[rVV10] HfTi2C2 (R-3m) (remark: doubtful: it includes the strain energy of another functional's geometry): formation energy = -0.7 eV per atom